r²SCAN run on monoclinic zinc tetraphosphide in P2₁/c (remark: has imaginary modes; without LO-TO splitting) finished: highest phonon wavenumber at q = 0 (without LO–TO splitting) = 486 1/cm